DFT results

Ruthenium-99 Mössbauer spectra of CaRu₂Zn₃ in P6/mmm was studied in r²SCAN, where its Ru IS vs. Ru metal equals -0.40 mm/s, its quadrupolar coupling constant at the Ru nucleus equals -0.67 mm/s, its electric field gradient Vzz at Ru equals -8.68 ×10²¹ V/m² and its Ru-site field-gradient asymmetry parameter equals 0.00. Within r²SCAN, ruthenium-99 Mössbauer spectra of Sr₂TiRuO₆ in P4/mmm is found to have a Ru IS vs. Ru metal of -0.27 mm/s, a quadrupolar coupling constant at the Ru nucleus of -0.28 mm/s, an electric field gradient Vzz at Ru of -3.57 ×10²¹ V/m² and a Ru-site field-gradient asymmetry parameter of 0.00. Within r²SCAN, the 99Ru Mössbauer spectrum of Ru2SnGe in P4/mmm is found to have a Ru IS vs. Ru metal of -0.71 mm/s, a quadrupolar coupling constant at the Ru nucleus of 0.06 mm/s, an electric field gradient Vzz at Ru of 0.74 ×10²¹ V/m² and a Ru-site field-gradient asymmetry parameter of 0.00. Ruthenium-99 Mössbauer spectra of BaRu(BO₃)₂ in R-3c was studied in r²SCAN, where its Ru IS vs. Ru metal equals -0.30 mm/s, its quadrupolar coupling constant at the Ru nucleus equals -1.63 mm/s, its electric field gradient Vzz at Ru equals -21.0 ×10²¹ V/m² and its Ru-site field-gradient asymmetry parameter equals 0.00. Within r²SCAN, ruthenium-99 Mössbauer spectra of CaNiRu in Imma is found to have a Ru IS vs. Ru metal of 0.20 mm/s, a quadrupolar coupling constant at the Ru nucleus of 0.82 mm/s, an electric field gradient Vzz at Ru of 10.6 ×10²¹ V/m² and a Ru-site field-gradient asymmetry parameter of 0.16. Within r²SCAN, ruthenium-99 Mössbauer spectra of SrRuSi₃ in I4mm is found to have a Ru IS vs. Ru metal of -0.16 mm/s, a quadrupolar coupling constant at the Ru nucleus of -0.14 mm/s, an electric field gradient Vzz at Ru of -1.76 ×10²¹ V/m² and a Ru-site field-gradient asymmetry parameter of 0.00. Within r²SCAN, ruthenium-99 Mössbauer spectra of SrY₃Ru in Pmma is found to have a Ru IS vs. Ru metal of 0.17 mm/s, a quadrupolar coupling constant at the Ru nucleus of -0.79 mm/s, an electric field gradient Vzz at Ru of -10.2 ×10²¹ V/m² and a Ru-site field-gradient asymmetry parameter of 0.21. Within r²SCAN+rVV10, ruthenium-99 Mössbauer spectra of TiRuCl₆ in P31m is found to have a Ru IS vs. Ru metal of -0.72 mm/s, a quadrupolar coupling constant at the Ru nucleus of 0.57 mm/s, an electric field gradient Vzz at Ru of 7.34 ×10²¹ V/m² and a Ru-site field-gradient asymmetry parameter of 0.00.